Simulation summary

rev-vdW-DF2 predicts that rock salt columbium carbide (Fm-3m) has a density of states within about 0.4 eV of the Fermi level of 0.355 states/eV per atom. HISS+SOC gives CaMgLaAg (110) (P4mm) (slab thickness = 8.0 Å) a work function of 3.02 eV. HSEsol gives Ag4Al5 (P-1) a calculated band gap of 0.00 eV. HSEsol gives a (10-10) film of Zr6CO2 (about 15 Å thick (on the ordered crystal's own axes)) a calculated band gap of 0.00 eV.